First-principles data

Within r²SCAN+rVV10, K2LiP (space group Cmcm, orthorhombic) is found to have an enthalpy of formation of -0.51 eV atom⁻¹.
RbAg2HS2 (space group I4mm, tetragonal) was studied in r2SCAN meta-GGA, where its enthalpy of formation equals -0.48 eV atom⁻¹.